First-principles data

[DFT (PBEsol)] Mg2SeS (space group No. 29), 2/2 superlattice: computed bandgap = 2.80 eV
[DFT (PBEsol)] Lu6Al2CO (space group No. 123), 1/1 superlattice: computed bandgap = 0.00 eV
[AM05+U] Sc4ZrTiO2 (space group No. 164), 2/2 superlattice: computed bandgap = 0.00 eV
[B1WC] YLuAg2Te4 (space group No. 164), 1/1 superlattice: computed bandgap = 1.32 eV